According to r2SCAN ΔSCF on r2SCAN+rVV10 geometries, a C atom (in CH3In; bonded to 3 H and In) of reacted InMe3 (split into CH3In (on Cu) and 2 × CH3 (on Cu)) on bare Cu(100) (coverage 0.99 per nm²) (remark: not checked against measurements; other products may be lower; a charge-transfer final state, so the main line may lie higher) has a chemical shift ΔEb of the C 1s core level, vacuum-referenced by adding the adsorbate-free surface's work function, relative to C bound to 3 H and In in an isolated In(CH3)3 molecule of -0.91 eV and a final-state (screening) part of the C 1s shift (relative to C bonded to 3 H and In in gaseous InMe3, after adding the adsorbate-free surface's work function) of -2.07 eV.
At the r2SCAN meta-GGA level, Cu on B's site in BN (space group F-43m) (net spin 2 μB at charge 0 and 1 μB at charge -1, in a metastable form at charge 0) (remark: the carrier changes its orbital on the way; such barriers missed their lab check, and real ones can be far lower) shows a Marcus barrier for hole capture in charge state -1 of 1.07 eV.
According to r2SCAN+rVV10, Cl-substituted 2H-WS₂ (P63/mmc, 2.08% of S replaced, N_Cl = 7.7×10²⁰ cm⁻³) (bulk layered crystal, periodic array of neutral dopants, at the undoped r2SCAN+rVV10 lattice, a competing form, site symmetry m) (remark: not checked against measurements) has a ΔE relative to the most stable form with 3m site symmetry of -0.02 eV, an average bond length around Cl of 2.593 angstrom, a smallest interatomic separation between Cl and its nearest neighbors (NN) of 2.488 angstrom, a largest distance from Cl to a nearest neighbor of 2.803 angstrom, a shift of Cl away from its nominal lattice site of 0.27 angstrom and a magnetic moment per dopant atom of 1 μ_B.
At the LAK + Landauer transport level, F solute at the (10-13)[1-210] STGB in hcp Ru (substituted for Ru, areal solute concentration 2.25 atoms/nm²) (remark: the same calculation in r2SCAN missed its lab check on pure metals' clean boundaries; may not be converged) shows a ΔγGB (specific resistance change from the clean GB) of 0.174 fΩ m², a Sharvin-corrected specific resistance of 0.493 fΩ m², a mean electron reflection probability of 46.5 % and a ballistic Landauer conductance per unit area of 0.9437 ×10¹⁵ S/m².
At the rev-vdW-DF2 level, (CH₃)₂NNH₂* → CH₃N(CH₂)NH₂* + H* on Mo(110) precovered with 10.7 NH/nm² (supercell area of 1.12 nm²) (remark: this method missed its lab check on clean surfaces' barriers) shows an ETS − EIS, with the adsorbed reactant as initial state of 0.97 eV and a transition-state energy relative to the gas-phase reactant of 0.34 eV.
According to r2SCAN ΔSCF on r2SCAN+rVV10 geometries, a C atom (in C8H26N4Zr; bonded to 3 H and N; one of 8 alike) of reacted Zr(NMe2)4 (turned into C8H26N4Zr (with H2 from the slab, on O)) on hydroxylated anatase TiO₂ (001) facet with 4.7 singly coordinated OH groups per nm² (adsorbed at an areal density of 0.78/nm²) (remark: its lab check passed, but had no case like this; the real surface's full reconstruction is left out; other products may be lower) has a C 1s core-level binding energy (CLBE, from the surface's pre-adsorption vacuum level, aligned to one measured peak) of 291.20 eV.
According to rev-vdW-DF2, an ordered monolayer of the amine C12H27N (R-NH2 → RNH2*, R = dodecyl) on clean AlN(10-10) surface (2.59 × 10¹⁴ molecules/cm², 2 per cell) (remark: this kind of calculation missed its lab check; protons moved, so the layer isn't quite the equation's product) has a monolayer thickness (top atom of the uncoated surface to top atom of the molecules, excluding H) of 9.0 angstrom.
At the LAK on r2SCAN geometries level, an H atom (neighbours Zn at 1.68 Å (which has 4 O), In at 1.89 Å (4 O); nearest O at 2.62 and 2.65 Å) at an O vacancy holding two H (charge 0; as two H on metals; the missing O was bonded to 2 In and 2 Zn; nearest metals In at 2.0 Å, Zn at 2.1 Å, Zn at 2.2 Å, In at 2.9 Å and Ga at 3.1 Å) in amorphous multicomponent oxide with In, Ga and Zn cations in a mole ratio of 1:1:4 (remark: such values missed their lab check, which had only other elements; a learned potential made the glass) shows a ²H quadrupole coupling constant C_Q of 0.063 MHz and an electric-field-gradient (EFG) asymmetry η of 0.40.
At the transition-state theory on rev-vdW-DF2//r2SCAN+rVV10 level, the reaction O-Si(OEt)3* + N2H4 → O-Si(OEt)2(NHNH2)* + EtOH (co-reactant's ligand exchange; following O-H* + Si(OEt)4 → O-Si(OEt)3* + EtOH; the grafted Si is bonded to one O of the surface) on α-cristobalite SiO₂(101) at a hydroxyl coverage of 4.9 nm⁻² (one OH per silanol Si) (cell area 1.63 nm²) (remark: r2SCAN+rVV10 missed its lab check on barriers; a higher saddle may lie on the way; the products lie above the transition state) shows a log10 surface reaction rate constant (s⁻¹, from the adsorbed state, 300 °C) of 1.2 and a log10 surface reaction rate constant (s⁻¹, from the adsorbed state, 400 °C) of 2.7.
At the harmonic transition-state theory on r2SCAN+rVV10//rev-vdW-DF2 level, dissociation of adsorbed cyclo[CH₂CH₂CH₂CH₂CH] into adsorbed cyclo[CH₂CH₂CH₂CHCH] and adsorbed H on the Mo/Si-terminated tetragonal MoSi₂(110) slab (remark: the same calculation in rev-vdW-DF2 missed its lab check on barriers; only an estimate, as no saddle converged) shows a log10 k_fwd (s⁻¹) at 200 °C of 7.7, a log10 k_fwd (s⁻¹) at 300 °C of 8.6, a log10 k_fwd (s⁻¹) at 400 °C of 9.2 and a log10 of the site-normalized backward rate constant in s⁻¹ at unit coverages, 300 °C of 7.1.
According to r2SCAN+rVV10, an isolated slab with 4 metal-atom layers built from bulk ferroelectric Pca21 Hf₀.₅Zr₀.₅O₂ in the (001) orientation ([001] polar axis, Hf and Zr on alternating atomic planes, H₂O adsorbed on both surfaces at 2 per 26 Å² each) (remark: not checked against measurements; it may have no barrier to the lower form; only metastable) has a mean cation q_Bader (cation layer 1 from the +P face) of 2.67 e, a mean cation q_Bader (cation layer 2 from the +P face) of 2.67 e, a mean cation q_Bader (cation layer 3 from the +P face) of 2.68 e and a mean cation q_Bader (cation layer 4 from the +P face) of 2.70 e.
At the HISS + one-dimensional multiphonon theory with HSE06 coupling level, Ag on Sn's site in rutile SnO2 (space group P42/mnm) (net spin 0 μB at charge +1 and 1 μB at charge 0) (remark: a lower electronic state was found; from an extrapolated curve; other routes probably dominate; such values missed their lab check badly, and real capture can be far faster) shows a σn (direct multiphonon, 300 K, q = +1) of 1.3e-22 cm².
At the r2SCAN ΔSCF on HSE06 geometries level, an O atom (bonded to 1 H at 0.96 Å, 1 Si at 1.71 Å and 1 Al at 1.83 Å; bonded to the added H; 0.4 Å into the amorphous Al2O3 from the interface) at an O vacancy with added 2 H (charge +2; 0.4 Å into the amorphous Al2O3 from the interface) in a stack of amorphous Al2O3 on amorphous SiO2 (remark: atoms' shifts narrowly missed their lab check; one small model of the interface; includes a wider rearrangement of the stack) shows a defect-induced shift in the O 1s binding energy of the same atom of 2.83 eV.
According to RPBE//rev-vdW-DF2, the dissociation of adsorbed BCl into adsorbed B and Cl on Rh(100) (remark: not checked against measurements) has a ΔE of reaction with adsorbates at infinite separation of -0.37 eV.
According to r2SCAN+rVV10, the reaction Si-CH3 + CH3OH → Si-OCH3 + CH4 of one molecule with one Si-CH3 bond in Si₃₀C₁₀O₅₅H₃₀ supercell representing OSG (SiCOH) with 1 terminal methyl per 3 Si (for a single bond of 1.84 Å chosen as representative, the attacked Si having 3 O and 1 C nearest neighbours and the leaving C having 3 H and 1 Si at 109°, 111° and 112° to the bond, before the molecule is introduced) (remark: the glass is a bond-switching model) has an attacked-Si Bader charge of 3.16 e and a net Bader charge on the departing C of -0.74 e.
At the DFT-LDA level, rock-salt BaO with 1 Mg for Ba in 16 formula units (stress-free) (remark: not checked against measurements) shows an energy relative to 0.937 rock-salt BaO + 0.063 rock-salt MgO of 96.4 meV per formula unit.
According to rev-vdW-DF2//r2SCAN+rVV10, the reaction AlCl3* + en(g) → AlCl3(en)* (en = ethylenediamine) at a top Al atom (originally bonded to 3 O) on bare α-Al2O3(0001) (1.37 nm² cell) (remark: not checked against measurements; a state may be metastable) has a reaction energy of ligand uptake of 0.07 eV.
According to harmonic transition-state theory on optB88-vdW//rev-vdW-DF2, the reaction Ir(MeCp)(cod)* + O* → Ir(cod)* + cyclo[C(CH3)(O)CHCHCHCH]* on Ir(111) precovered with 5.0 O per nm² (1.61 nm² cell, cod: 1,5-cyclooctadiene) (remark: the same calculation in rev-vdW-DF2 missed its lab check on clean surfaces' barriers; the barrier may be too high, as the path starts above the reactants' lowest state; the path may rise further; only an estimate, as no saddle converged; may be too fast, as any rise to the separated fragments isn't counted) has a log₁₀(k1/s⁻¹), forward step, per site with θ = 1 for each adsorbed reactant, T = 200 °C of -10.5, a log₁₀(k1/s⁻¹), forward step, per site with θ = 1 for each adsorbed reactant, T = 300 °C of -6.4 and a log₁₀(k1/s⁻¹), forward step, per site with θ = 1 for each adsorbed reactant, T = 400 °C of -3.5.
At the HSE06 on r2SCAN geometries level, an O atom (bonded to 3 Ga; 2.50 Å from the defect) at an O vacancy (charge +2; the missing O was bonded to 1 In and 2 Ga; nearest metals Ga at 1.7 Å, Ga at 2.0 Å, In at 2.5 Å, Ga at 3.0 Å and Ga at 3.0 Å) in amorphous InGaO_x (In/Ga = 1/2) (remark: such values missed their lab check; a learned potential made the glass) shows a ¹⁷O NMR quadrupolar coupling parameter C_Q of 5.96 MHz.
At the optB88-vdW//rev-vdW-DF2 level, the reaction Al(CH₃)₂Cl* → Al(CH₃)Cl* + CH₃* on Al/Cu-terminated η2-CuAl(001) (axes b < c < a) (remark: the same calculation in rev-vdW-DF2 missed its lab check) shows an ETS − EIS, with the adsorbed reactant as initial state of 0.54 eV and a transition-state energy relative to the gas-phase reactant of -1.11 eV.
According to r2SCAN meta-GGA, an added fluorine atom in amorphous TaC (single cell, lowest-energy site, Ta neighbors at 2.08, 2.34 and 2.40 Å) (remark: a most stable site has a host atom moved to another place, and a lower one may have been missed; a learned potential made the glass) has a lowest of the three normal-mode frequencies of fluorine in a rigid host of 219 cm⁻¹, a F local vibrational mode (LVM) frequency (middle of three, fixed host) of 296 cm⁻¹ and a highest of the three local vibrational mode (LVM) frequencies of F in the frozen host of 405 cm⁻¹.
According to LAK on r2SCAN geometries, an In atom (with a share of the trapped electrons; neighbours O at 2.07, 2.24, 2.25 and 2.36 Å; nearest metal Zn at 2.56 Å; 3.49 Å from the defect) at interstitial H (charge -1; as a hydroxyl; nearest metals Zn at 2.6 Å, In at 2.9 Å, In at 2.9 Å, Ga at 3.0 Å and In at 3.1 Å) in amorphous multicomponent oxide with In, Ga and Zn cations in a mole ratio of 3:1:1 (remark: such values missed their lab check, which had only other elements; a learned potential made the glass; it may ionize in a larger cell; metals trap two of the electrons, and in HSE06 such forms are almost never as stable as charge +1) has a C_Q (e²qQ/h) of ¹¹⁵In of -409 MHz and an electric-field-gradient (EFG) asymmetry η of 0.45.
According to r2SCAN meta-GGA, R3m InGaZnO₄ with 11.1% of the Ga atoms replaced by Sb (1.4×10²¹ cm⁻³) (crystal with separate Ga and Zn layers, neutral dopants in a periodic supercell, undoped r2SCAN lattice parameters, Cs site symmetry, without SOC) (remark: not checked against measurements; another form is close in energy, and other methods may prefer it) has a calculated eigenvalue gap between occupied and empty bands of the doped system on the k-mesh used of 0.956 eV.
At the r2SCAN meta-GGA level, the zirconium-silicon pair (ZrHf–SiHf) in o-HfO₂ (space group Pca2₁) (charge 0, C1 symmetry, atom: the defect's Si, with 5 O as neighbours) shows a largest eigenvalue of the on-site force-constant matrix (all other atoms held fixed) of 25.2 eV/Å², an on-site IFC (intermediate axis, other atoms fixed) of 21.8 eV/Å² and a self-force constant along the softest principal axis with the rest of the lattice frozen of 15.8 eV/Å².
At the r2SCAN+rVV10 level, a surface Si atom (bonded to Si and 4 Ti, and to Ti of the adsorbate; 0.1 Å below the adsorbate-free surface's top heavy atom; one of 2 alike) beside intact adsorbed TiBr4 on clean C54-TiSi₂(001) (adsorbed at an areal density of 0.64/nm²) (remark: the thin slab distorts; the surface is metastable, as it has a lower form; partly dissociated, with a bond stretched by over 18%) shows a silicon–silicon bond length of 2.44 angstrom, a shortest Si–Ti bond length of 2.55 angstrom, a d_max(Si–Ti) of 2.80 angstrom and an interatomic distance of the Si-Ti bond (substrate to adsorbate) of 2.47 angstrom.
At the vdW-DF2 level, HfI₄ adsorbed on clean cubic TaN(100) (distorted) (molecular adsorbate, areal density 0.65 nm⁻²) (remark: the same calculation in r2SCAN+rVV10 missed its lab check; the clean slab has a lower form in this method; distant slab atoms move, so it may depend on the cell's size; the thin slab distorts; the surface is metastable, as it has a lower form) shows an Ead (negative values indicate attraction to the surface) of -2.84 eV.
According to DLPNO-CCSD(T)/CBS//B3LYP-D4 plus ωB97M-V/SMD solvation, the aqueous oxidation of the Si-Si bond of SiH3-SiH3 (a cluster model of silicon) by HO2⁻ (1 further explicit water, etchant at 1 mol/L, multistep oxidation) (remark: this method missed its lab check; with so few waters the separated reactants lie too high, so the etchant seems too reactive) has a free energy of the pre-reaction complex with respect to the isolated reactants at 25 °C of 30.6 kJ/mol, a G(intermediate) − G(separated reactants) with the bond still intact at 25 °C of 13.1 kJ/mol, a TS2 free energy at 25 °C referenced to infinitely separated reactants (Si-O bond making, Si-Si and O-O bond breaking) of 30.8 kJ/mol and a ΔG of the product complex vs. separated reactants (25 °C) of -515.5 kJ/mol.
At the transition-state theory on r2SCAN+rVV10 level, the reaction Si-N + H2 → Si-H + H-N of one molecule with one Si-N bond in amorphous phase of Hf₂Si₂O₅N₂ (at one 1.68 Å bond picked for a low transition state, with the attacked Si bonded to 2 O and 2 N, and the leaving N to 2 Si and 1 Hf at angles of 121° and 128° to the bond) (remark: not checked against measurements; a learned potential made the glass; other bonds change too; the search is unsure in glasses with a metal; includes the molecule's move from another atom, where it may react more easily; the attacked bond doesn't fully break; no tunnelling or back reaction) shows a decadic logarithm of the rate coefficient in s⁻¹ for a molecule in the site neighbouring the bond at 400 °C of 3.8 and a decadic logarithm of the rate coefficient in s⁻¹ for a molecule in the site neighbouring the bond at 900 °C of 7.4.
According to r2SCAN+rVV10 with HSE06 band edges, interstitial Zn in Ge4Se3S (space group P-1) (an ordered alloy) (remark: a lower state may be missing) has a charge-state transition level (2+/0) referenced to the VBM of 0.71 eV and a charge-state transition level (2+/0) under the CBM of 0.75 eV.
At the TASK level, N on O's site with added H near the interface of amorphous Al2O3 on amorphous InGaZnO4 (2.7 Å into the amorphous Al2O3 from interface 1) (remark: one site in one model; a metastable level in HSE06; the passivant doesn't stay bonded at the defect; includes a wider rearrangement of the stack; the same calculation in HSE06 missed its lab check) shows a thermodynamic charge-state transition energy (+3/+2) measured from the valence band top of amorphous InGaZnO₄ of 1.09 eV.
At the detailed balance with unit sticking on r2SCAN+rVV10//rev-vdW-DF2 level, CH₃ on Al-terminated Ni₂Al₃(10-11) (remark: the same calculation in rev-vdW-DF2 missed its lab check on binding energies) shows a base-10 logarithm of the desorption rate constant in s⁻¹ at 200 °C of -10.2, a base-10 logarithm of the desorption rate constant in s⁻¹ at 300 °C of -5.7 and a base-10 logarithm of the desorption rate constant in s⁻¹ at 400 °C of -2.6.
According to r2SCAN-D4/SMD//B3LYP-D4, the aqueous cleavage of the Si-H bond of Si(OSiH3)(SiH3)2-H (a cluster model of silicon's native oxide) by HF with H3O⁺ (3 further explicit waters, etchant at 1 mol/L, its parts already together, associative path) (remark: this method missed its lab check; the change with temperature is unreliable) has a per-bond log10 TST rate (rate in s⁻¹) for 1 M preassociated etchant at T = 80 °C of 0.8.